1. Ta$_3$Al$_5$ (Cmmm, orthorhombic): DFT-PBEsol electronic density of states near the Fermi level (within about 0.2 eV) 0.485 states/eV per atom, Voigt–Reuss–Hill shear modulus 76.07 GPa, polycrystalline Young's modulus (Hill) 195.2 GPa, Poisson's ratio from the Hill-averaged bulk and shear moduli 0.283, longitudinal wave speed c$_L$ in a polycrystal 5.356 km s⁻¹, v$_t$ (polycrystal) 2.947 km s⁻¹
2. NbRh$_2$Al$_3$ (P4/mmm, tetragonal), under biaxial strain of -1% in the (001) plane: OFR2 electronic density of states near the Fermi level (within about 0.2 eV) 0.372 states/eV per atom, E(ε) − E(0) 2.804 meV/atom, average in-plane normal stress (+ tensile, − compressive) -3.038 GPa
3. ordered In$_{0.5}$Al$_{0.5}$Ge (P4/mmm, tetragonal): DFT (LDA) (remark: doubtful) electronic density of states near the Fermi level (within about 0.2 eV) 0.400 states/eV per atom, average band velocity magnitude at E$_F$ 10.37 10⁵ m/s
4. Al3BP3Sb (P3m1), at 2 GPa: DFT-r2SCAN electronic density of states near the Fermi level (within about 0.2 eV) 0.133 states/eV per atom